Computed values

CaAg2Si2 [I4/mmm, No. 139] by r2SCAN meta-GGA → r2SCAN resistivity of a square wire of width 8 nm at 300 K 19.7 μΩ·cm
ThRu3C [Pm-3m] by r2SCAN meta-GGA → mass density 12.18 g/cm3, E_compound − E_competing phases -37 meV/atom, atomisation energy per atom 6.79 eV per atom, electronic DOS g(E_F) 0.38 per eV per atom
alpha-Na3SbS4 by r2SCAN meta-GGA → calculated Kane parameter E_p for the transition across the lowest direct bandgap 0.00 eV
Cs3In2Br9 [P63/mmc] by r2SCAN+rVV10 → calculated E_gap 2.72 eV
SO2 [Aea2, No. 41] by rev-vdW-DF2 → calculated E_gap 2.56 eV
MgInGaTe4 [I-4, No. 82], start: r²SCAN by derived from G₀W₀@r2SCAN → calculated absolute difference between the G0W0 band gap and 1.7 eV 0.11 eV
KTl [Pm-3m] by a learned potential, on a structure that the potential relaxed and DFT didn't → V_MLIP (MLIP-relaxed geometry, not DFT-relaxed) 36.12 Å³ per atom, MLIP formation energy (MLIP-relaxed structure, no DFT relaxation) 0.000 eV per atom, MLIP energy above competing phases (MLIP-relaxed structure, no DFT relaxation) 145 meV/atom; vs measured: KTl (Cmce): formation enthalpy = -13.5 kcal/mol (298 K)
TaNiPt2 [P21, No. 4] by r2SCAN, from the Fermi surface → ⟨ω_p⟩ 2.53 eV